Calculated properties

ordered AlAs0.5Sb0.5 (space group P-4m2, #115), at the lattice parameters of Al2PSb by DFT (PBEsol) → mean nearest-neighbour (NN) spacing 2.483 Å, avg. NN distance at the As site (4 neighbors) 2.450 Å
NbZrPb2O6 (space group Fm-3m, #225), shear strain of +0.75% between the [110] and [001] directions by DFT (PBE) → mean nearest-neighbour (NN) spacing 2.195 Å, minimum distance from Pb to its nearest neighbors 2.849 Å, maximum first-shell Pb–neighbour separation r_max 2.989 Å
GaAg2YH8 (space group I-4, #82), at the lattice parameters of YAg2AlH8 by DFT (PBEsol) (remark: doubtful) → mean nearest-neighbour (NN) spacing 1.804 Å, avg. NN distance at the Ga site (4 neighbors) 1.667 Å
Hf5Si3 (space group P63/mcm), on the lattice of Ti5Si3 by DFT (PBEsol) → mean nearest-neighbour (NN) spacing 2.552 Å, average first-shell bond length around the Hf site 2.868 Å
BiCs (space group P2_1/c, #14), shear strain of +6.75% between the [001] and [010] directions by DFT (PBE) → mean nearest-neighbour (NN) spacing 3.485 Å, minimum distance from Bi to its nearest neighbors 3.066 Å, maximum first-shell Bi–neighbour separation r_max 3.114 Å
MnAu (space group Pm-3m, #221), at the lattice parameters of VMn by DFT (PBEsol) → mean nearest-neighbour (NN) spacing 2.457 Å, avg. NN distance at the Au site (8 neighbors) 2.457 Å
AlIn2N3 (space group Cmc2_1, #36), (100) plane strained biaxially by +2.25%, remaining dimensions unchanged by DFT (PBEsol) → mean nearest-neighbour (NN) spacing 2.008 Å, minimum distance from In to its nearest neighbors 2.157 Å, maximum first-shell In–neighbour separation r_max 2.226 Å
PbZrBa2O6 (space group Amm2, #38), at the lattice parameters of Ba2ZrTiO6 by DFT (PBEsol) → mean nearest-neighbour (NN) spacing 2.210 Å, avg. NN distance at the Pb site (4 neighbors) 2.065 Å
ZrSi5N8 (space group Pm, #6), at the lattice parameters of TiSi5N8 by DFT (PBEsol) → mean nearest-neighbour (NN) spacing 1.731 Å, avg. NN distance at the Zr site (4 neighbors) 1.963 Å
Co4LuB (space group P6/mmm, #191), at the lattice parameters of YCo4B by DFT (PBEsol) → mean nearest-neighbour (NN) spacing 2.224 Å, average first-shell bond length around the Lu site 2.966 Å
IrRhO4 (space group Cmmm, #65), shear strain of +2.25% between the [100] and [001] directions by r2SCAN meta-GGA → mean nearest-neighbour (NN) spacing 1.957 Å, minimum distance from O to its nearest neighbors 1.939 Å, maximum first-shell O–neighbour separation r_max 2.004 Å
ordered Ge0.5Si2.5N4 (space group I-4, #82), (001) plane strained biaxially by +3%, remaining dimensions unchanged by DFT (PBE) → mean nearest-neighbour (NN) spacing 1.792 Å, minimum distance from N to its nearest neighbors 1.774 Å, maximum first-shell N–neighbour separation r_max 1.883 Å
Sn4PtS10 (space group P-3m1), on the lattice of Sn4PtSe10 by rev-vdW-DF2 → mean nearest-neighbour (NN) spacing 2.614 Å, avg. NN distance at the S site (3 neighbors) 2.614 Å
NaLiNb2O6 (space group R3), +2.25% shear strain between [0001] and [1-100] by DFT (PBE) → mean nearest-neighbour (NN) spacing 1.952 Å, minimum distance from O to its nearest neighbors 1.866 Å, maximum first-shell O–neighbour separation r_max 1.897 Å
Mn2AsCl (space group P4mm, #99), shear strain of +4.5% between the [110] and [001] directions by rev-vdW-DF2 → mean nearest-neighbour (NN) spacing 2.418 Å, minimum distance from As to its nearest neighbors 2.449 Å, maximum first-shell As–neighbour separation r_max 2.456 Å
AgTi2 (space group I4/mmm, #139), [110] axis strained by +3%, remaining dimensions unchanged by DFT-LDA → mean nearest-neighbour (NN) spacing 2.778 Å, minimum distance from Ti to its nearest neighbors 2.737 Å, maximum first-shell Ti–neighbour separation r_max 2.903 Å